When In6Te3Se2S [P1] is calculated with vdW-DF3-opt2, the volume per atom is 29.3 A^3/atom.
We ran LDA on TiIn6 [Fm-3m] and found that its average DOS within approximately ±0.2 eV of the Fermi level is 0.604 states/eV per atom.
We ran r2SCAN on Zn4S2SeTe [Pm] ([100] axis strained uniaxially by -0.8%) and found that its volume per atom is 22.4 A^3/atom.
When Mo4N3 [I4/mmm] is calculated with r2SCAN, the average DOS within approximately ±0.2 eV of the Fermi level is 0.906 states/eV per atom.
We ran r2SCAN+rVV10 on Pb3SnS4 [Amm2] ((001)-plane biaxial strain: +1.6%) and found that its ΔE vs. the undeformed cell is 5.226 meV atom⁻¹ and its average in-plane normal stress (+ tensile, − compressive) is 2.004 GPa.
When Pt5Sn2 [P4/mmm] is calculated with r2SCAN, the volume per atom is 17.6 A^3/atom.
When AlIr2Sn2 [P-3m1] is calculated with vdW-DF2 (remark: doubtful: it relaxed to a cell whose proportions differ from the given one's by over 8%), the average DOS within approximately ±0.2 eV of the Fermi level is 0.353 states/eV per atom.
We ran HSE06 on ZnN6 [C2] (+2% uniaxial strain along [100]) and found that its calculated Eg^dir is 4.963 eV.